First-principles data

Calculations on a surface Ru atom (bonded to 9 Ru, and to Ti of the adsorbate; level with the adsorbate-free surface's top heavy atom) beside intact adsorbed TiI4 on bare (0001)-oriented ruthenium surface (θ = 0.99 nm⁻²) with r²SCAN on r²SCAN+rVV10 geometries (remark: partly dissociated, with a bond stretched by over 18%; at best metastable, as a reacted form is lower) yield a ground-state Bader charge of Ru of -0.34 e and a Bader charge of Ru with the core hole (hole charge included) of -0.59 e.